Calculated properties

Q: What does HSE06 hybrid DFT give for Ca2ZrO4 (P4122)?
A: The magnetization M is 0.00 μB per atom.

Q: What does r2SCAN+D4 give for YAl7C32N16H32Br24 (C2)?
A: The magnetization M is 0.00 μB per atom.

Q: What does r2SCAN meta-GGA give for La3Os2O10 (C2/m)?
A: The magnetization M is 0.00 μB per atom.

Q: What does r2SCAN meta-GGA give for Ca4Ag3In (Pmm2)?
A: The magnetization M is 0.00 μB per atom.

Task: estimate the HSE06+D3 result for RuIn3 (P4_2/mnm).
Answer: magnetization M 0.00 μB per atom

Q: What does HSE06 hybrid DFT give for calcium zirconium trioxide (R3c)?
A: The magnetization M is 0.00 μB per atom.

Q: What does r2SCAN+D4 give for Ta2Te3 (C2/m)?
A: The magnetization M is 0.00 μB per atom.

Task: estimate the r2SCAN meta-GGA result for GaAl3As4 (P-43m).
Answer: magnetization M 0.00 μB per atom

Task: estimate the r2SCAN meta-GGA result for YRe2 (P6_3/mmc).
Answer: magnetization M 0.00 μB per atom

Q: What does r2SCAN meta-GGA give for TlAuO2 (R-3m)?
A: The magnetization M is 0.00 μB per atom.

Q: What does r2SCAN+rVV10 give for BaHgSnS4 (Ama2)?
A: The magnetization M is 0.00 μB per atom.

Q: What does r2SCAN+D4 give for Zr2GeAsTe2 (P-4m2)?
A: The magnetization M is 0.00 μB per atom.

Q: What does r2SCAN+U give for CuNi9O10 (P-1) (remark: the magnetic order is undecided)?
A: The magnetization M is 0.05 μB per atom.

Task: estimate the r2SCAN+rVV10 result for ZnP2 (C2/c).
Answer: magnetization M 0.00 μB per atom

Q: What does r2SCAN+rVV10 give for bismuth disulfide (C2/m)?
A: The magnetization M is 0.00 μB per atom.

Task: estimate the r2SCAN+rVV10 result for Sb3Te4 (R-3m).
Answer: magnetization M 0.00 μB per atom